Crystal & Symmetry & Theory & Result \\
\hline
La3Ga2AlO9 & P-3m1 & r²SCAN & mean net atomic charge of La from Bader analysis 2.17 e; mean net atomic charge of Ga from Bader analysis 2.03 e; mean net atomic charge of Al from Bader analysis 2.60 e; mean net atomic charge of O from Bader analysis -1.46 e \\
C8H12BrN3O3S & P21 & r²SCAN+rVV10 & mean net atomic charge of C from Bader analysis 0.67 e; mean net atomic charge of H from Bader analysis 0.24 e; mean net atomic charge of O from Bader analysis -1.18 e; mean net atomic charge of N from Bader analysis -1.31 e; mean net atomic charge of S from Bader analysis 0.02 e; mean net atomic charge of Br from Bader analysis -0.74 e \\